Simulation summary

Formula & Space group & System & Functional & Total magnetic moment per atom [μB/atom] \\
\hline
CoCrSbO6 & P42nm & - & PBE+U & 0.2 \\
VSSe & - & free-standing 2D crystal, in-plane strain: -1%, biaxial & PBE+U & 0.3 \\
tetragonal FeMnTi2 & P4/mmm, no. 123 & (001) in-plane biaxial strain of +2.25%, no out-of-plane cell relaxation & DFT (PBE) & 0.1 \\
hexagonal NiRbI3 & P63/mmc, no. 194 & - & revPBE & 0.4 \\
RbGaMnO4 & Imm2 & - & DFT (r2SCAN) & 0.4 \\
high-temperature Ti3Na2Cl8 & - & - & DFT (LDA) & 0.5 \\
tetragonal CoRhFe2 & P4/mmm, no. 123 & [100]–[001] shear strain: +2.25% & DFT (PBEsol) & 2.1 \\
monoclinic CoMnSb2As2 & Pm, no. 6 & - & DFT (PBE) & 0.3 \\